Ba3Si6O12N2 (space group P-3, no. 147) / G₀W₀@r²SCAN / computed minimum direct gap minus fundamental gap from G0W0, excluding exciton binding 0.26 eV
orthorhombic zirconium(IV) molybdate / G₀W₀@r²SCAN / computed minimum direct gap minus fundamental gap from G0W0, excluding exciton binding 0.14 eV
Mg4ZnO5 (space group I4/m, no. 87) / G₀W₀@r²SCAN / computed minimum direct gap minus fundamental gap from G0W0, excluding exciton binding 0.66 eV
calcium metagermanate perovskite (space group Pnma, no. 62) / G₀W₀@r²SCAN / computed minimum direct gap minus fundamental gap from G0W0, excluding exciton binding 0.06 eV
Hg2Mo2O7 (space group P2/c, no. 13) / G₀W₀@r²SCAN / computed minimum direct gap minus fundamental gap from G0W0, excluding exciton binding 0.10 eV
Ba3AsP2 (space group P-62m) / G₀W₀@r²SCAN / computed minimum direct gap minus fundamental gap from G0W0, excluding exciton binding 0.05 eV
Na2BSO4F3 (space group P-1, no. 2) / G₀W₀@r²SCAN / computed minimum direct gap minus fundamental gap from G0W0, excluding exciton binding 0.08 eV
La3YO6 (space group R-3, no. 148) / G₀W₀@r²SCAN / computed minimum direct gap minus fundamental gap from G0W0, excluding exciton binding 0.02 eV
Mg6TiO8 (space group Fm-3m, no. 225) / G₀W₀@r²SCAN / computed minimum direct gap minus fundamental gap from G0W0, excluding exciton binding 0.03 eV
InAlS3 (space group P61) / G₀W₀@r²SCAN / computed minimum direct gap minus fundamental gap from G0W0, excluding exciton binding 0.08 eV
WMo3Se8 (space group P-6m2, no. 187) / G₀W₀@r²SCAN / computed minimum direct gap minus fundamental gap from G0W0, excluding exciton binding 0.42 eV